Computed values

DFT-LDA predicts that P incorporated on the N sublattice (PN) in trigonal N2 Sc3 (P-3m1) (1-in-14 replacement) (remark: doubtful: it includes the strain energy of another functional's geometry) has a ΔE_sub of 3.14 eV.

PET-OMat-S (machine-learned potential) gives Au incorporated on the Cu sublattice (AuCu) in hexagonal Cu1 Ga1 Mn1 (P63/mmc) (1-in-12 replacement) a ΔE_sub of 0.08 eV.

OFR2 predicts that Ba substituting for K in KBi2NbO6 (C2/c) (1 in 4) (remark: doubtful: it includes the strain energy of another functional's geometry) has a ΔE_sub of -0.92 eV.

r2SCAN+SOC gives Cd incorporated on the In sublattice (CdIn) in orthorhombic Bi1 In1 Mg2 (Pmmn) (1-in-8 replacement) (remark: doubtful: it includes the strain energy of another functional's geometry) a ΔE_sub of 0.15 eV.

PET-OMat-S (machine-learned potential) predicts that Li incorporated on the Mg sublattice (LiMg) in orthorhombic Hf2 In3 Mg1 (Cmmm) (1-in-6 replacement) has a ΔE_sub of -0.15 eV.

r2SCAN meta-GGA gives Sn substituting for In in Ba2RuInO6 (Fm-3m) (1 in 4) (remark: not the ground state) a ΔE_sub of 0.31 eV.

HSE06 hybrid DFT gives Ge incorporated on the As sublattice (GeAs) in chalcopyrite-ordered Ga2AsSb (1-in-8 replacement) (remark: doubtful: it includes the strain energy of another functional's geometry) a ΔE_sub of 1.41 eV.

PET-OMat-S (machine-learned potential) predicts that Hg incorporated on the Zn sublattice (HgZn) in triclinic Ga2 S1 Se3 Zn1 (P1) (1-in-5 replacement) has a ΔE_sub of 1.12 eV.

HSE06 hybrid DFT predicts that Nb incorporated on the Zr sublattice (NbZr) in tetragonal Ni4 P2 Zr1 (P42/mnm) (1-in-4 replacement) has a ΔE_sub of 1.29 eV.

r2SCAN meta-GGA gives Bi incorporated on the Ge sublattice (BiGe) (site 2 of 2) in orthorhombic Ge2 La5 Te1 (Fmmm) (1-in-8 replacement) a ΔE_sub of 0.08 eV.

WC gives Sr incorporated on the Ba sublattice (SrBa) in hexagonal Ba1 In1 Pt2 (P63/mmc) (1-in-8 replacement) (remark: doubtful: it includes the strain energy of another functional's geometry) a ΔE_sub of 0.04 eV.

DFT (PBEsol) predicts that Ca incorporated on the Ba sublattice (CaBa) in monoclinic Ba2 La1 Nb1 O6 (C2/m) (1-in-6 replacement) has a ΔE_sub of 0.36 eV.

SCAN+rVV10 gives Na substituting for Zr in ZrSi2 (C2/c) (1 in 10) (remark: doubtful: it includes the strain energy of another functional's geometry) a ΔE_sub of 3.53 eV.

r2SCAN meta-GGA gives Pb incorporated on the Sn sublattice (PbSn) (site 2 of 8) in monoclinic C1 Si7 Sn8 (Cm) (1-in-24 replacement) (remark: doubtful: it includes the strain energy of another functional's geometry) a ΔE_sub of 0.60 eV.

MACE-MPA-0 (machine-learned potential) gives Br incorporated on the O sublattice (BrO) (next to 1 Cu) in orthorhombic Cu1 O3 Sr2 (Immm) (1-in-15 replacement) a ΔE_sub of 2.54 eV.

PET-OMat-S (machine-learned potential) predicts that As incorporated on the Sb sublattice (AsSb) (4-fold site) in orthorhombic Ba2 Cu4 Ge1 Sb3 (C222) (1-in-9 replacement) has a ΔE_sub of 0.00 eV.

HSE06 hybrid DFT gives Te incorporated on the As sublattice (TeAs) (site 4 of 4) in rhombohedral As4 Ga1 In6 P3 (R3m) (1-in-16 replacement) (remark: doubtful) a ΔE_sub of 0.80 eV.

r2SCAN meta-GGA gives Pb incorporated on the Zr sublattice (PbZr) in hexagonal Ga1 N1 Zr2 (P63/mmc) (1-in-16 replacement) a ΔE_sub of 3.69 eV.

DFT (PBEsol) gives Cl incorporated on the O sublattice (ClO) in triclinic Ba2 Na2 O2 S4 U1 (P-1) (1-in-6 replacement) a ΔE_sub of 2.50 eV.

r2SCAN+rVV10 gives W incorporated on the Sb sublattice (WSb) in rhombohedral Sb2 Se2 Te1 (R-3m) (1-in-14 replacement) a ΔE_sub of 1.12 eV.

DFT (PBEsol) gives P substituting for As (next to 2 Al and 2 B) in AlBAs2 (P-4m2) (1 in 16) a ΔE_sub of -0.41 eV.

HSE06 hybrid DFT gives Fe incorporated on the Mn sublattice (FeMn) (site 1 of 3) in monoclinic Li7 Mn5 O12 (P2/m) (1-in-10 replacement) (remark: doubtful: it includes the strain energy of another functional's geometry) a ΔE_sub of -0.71 eV.

r2SCAN meta-GGA predicts that Sb incorporated on the P sublattice (SbP) (next to 3 Mo and 3 W) in trigonal Mo1 P4 Ta1 W2 (P3m1) (1-in-16 replacement) has a ΔE_sub of 2.97 eV.

r2SCAN+D4 predicts that Sr substituting for La (site 3 of 4) in LaP2 (Cc) (1 in 8) (remark: doubtful: it includes the strain energy of another functional's geometry) has a ΔE_sub of 1.83 eV.

MACE-MPA-0 (machine-learned potential) predicts that Al incorporated on the Ni sublattice (AlNi) in tetragonal Nb1 Ni2 Zn3 (P4/mmm) (1-in-8 replacement) has a ΔE_sub of 0.24 eV.

rSCAN gives Cl substituting for Se (site 1 of 3) in Bi3AsSe3 (P21/m) (1 in 12) (remark: doubtful: it includes the strain energy of another functional's geometry) a ΔE_sub of -0.73 eV.

DFT (PBEsol) predicts that Ag incorporated on the In sublattice (AgIn) (site 1 of 4) in tetragonal Ca1 In9 Y2 (P4/mmm) (1-in-18 replacement) has a ΔE_sub of 0.16 eV.

PET-OMat-S+D3(BJ) (machine-learned potential) gives Sb incorporated on the Te sublattice (SbTe) in hexagonal Mo3 Se6 Te2 W1 (P-6m2) (1-in-6 replacement) a ΔE_sub of 0.77 eV.

AM05 predicts that Ge substituting for Tl in Li3Tl (Fm-3m) (1 in 8) (remark: doubtful: it includes the strain energy of another functional's geometry) has a ΔE_sub of -0.29 eV.

PET-OMat-S (machine-learned potential) gives Cl incorporated on the Se sublattice (Cl_Se) (site 2 of 3) in monoclinic S5 Se3 Sn2 V2 (Pm) (1-in-6 replacement) (remark: doubtful: it includes the strain energy of another functional's geometry) a ΔE_sub of -1.46 eV.

DFT-LDA predicts that P incorporated on the Se sublattice (PSe) in tetragonal Cd2 S1 Se1 (P-4m2) (1-in-8 replacement) (remark: doubtful: it includes the strain energy of another functional's geometry) has a ΔE_sub of 1.97 eV.

r2SCAN meta-GGA predicts that Cd incorporated on the Zn sublattice (CdZn) in tetragonal C1 Fe1 La2 Zn1 (P4/mmm) (1-in-6 replacement) (remark: doubtful: the cells may be in different spin or electronic states, so their differences needn't come from the stated change) has a ΔE_sub of -1.17 eV.